DFT results

[transition-state theory on HSE06-D3(BJ)//r2SCAN+rVV10] amorphous SiO2 with 4.1 OH per nm², RuO4 adsorbed on a full inhibitor layer of HCOOH (bound by HCOOH + OH* → CHO2* + H2O; 4.1 per nm²), less one molecule per cell,, 1.45 nm² cell (remark: not checked against measurements; one patch of a glass that a learned potential made; the slab has a lower form; with estimated vibrations): Ea(molecular desorption, 250 °C) in the Arrhenius rate law = 0.59 eV, log10(k_des/s⁻¹) for molecular desorption at 150 °C = 8.3, log10(k_des/s⁻¹) for molecular desorption at 250 °C = 9.7, log10(k_des/s⁻¹) for molecular desorption at 350 °C = 10.6